Relaxed structures from a DFT study of a free-standing 1.94 nm thick (100) film of IrSi (Pnma); 21 atomic layers, both faces Si-terminated and cut 1.00 Å above the next Ir layer

They can include metastable forms, forms that only their symmetry keeps from distorting, and reference structures, such as a clean host or a free molecule. Many lattices were held, and may come from another functional.

A film (14 Ir and 14 Si atoms), relaxed in PBEsol:
28
Lattice="3.2566 0 0 0 6.2777 0 0 0 33.7" pbc="T T F"
Si 2.442 2.715 7.751
Ir 0.814 1.209 8.596
Ir 2.442 4.947 8.568
Si 0.814 3.563 9.562
Si 2.442 0.41 10.322
Ir 0.814 1.892 11.334
Ir 2.442 4.443 11.328
Si 0.814 5.895 12.331
Si 2.442 2.749 13.088
Ir 0.814 1.288 14.099
Ir 2.442 5 14.077
Si 0.814 3.546 15.1
Si 2.442 0.4 15.846
Ir 2.442 4.422 16.838
Ir 0.814 1.856 16.862
Si 0.814 5.877 17.854
Si 2.442 2.732 18.6
Ir 0.814 1.277 19.623
Ir 2.442 4.99 19.601
Si 0.814 3.529 20.612
Si 2.442 0.383 21.369
Ir 0.814 1.835 22.372
Ir 2.442 4.386 22.366
Si 0.814 5.868 23.378
Si 2.442 2.715 24.138
Ir 0.814 1.331 25.132
Ir 2.442 5.068 25.104
Si 0.814 3.563 25.949

A film (14 Ir and 14 Si atoms), relaxed in r2SCAN:
28
Lattice="3.2566 0 0 0 6.2777 0 0 0 33.7" pbc="T T F"
Si 2.442 2.718 7.707
Ir 2.442 4.935 8.548
Ir 0.814 1.232 8.558
Si 0.814 3.551 9.524
Si 2.442 0.4 10.303
Ir 0.814 1.873 11.302
Ir 2.442 4.439 11.315
Si 0.814 5.887 12.309
Si 2.442 2.747 13.079
Ir 0.814 1.293 14.077
Ir 2.442 4.994 14.077
Si 0.814 3.543 15.089
Si 2.442 0.399 15.846
Ir 2.442 4.428 16.849
Ir 0.814 1.85 16.851
Si 0.814 5.878 17.854
Si 2.442 2.734 18.611
Ir 0.814 1.284 19.623
Ir 2.442 4.985 19.623
Si 0.814 3.53 20.621
Si 2.442 0.391 21.391
Ir 0.814 1.839 22.385
Ir 2.442 4.405 22.398
Si 0.814 5.877 23.397
Si 2.442 2.726 24.176
Ir 2.442 5.046 25.142
Ir 0.814 1.342 25.152
Si 0.814 3.56 25.993
